Computed values

HfSiO4 (space group I41/amd), interstitial Ti by r²SCAN (remark: this charge state isn't settled) => shortest Ti–O bond length, q = +1 2.08 Å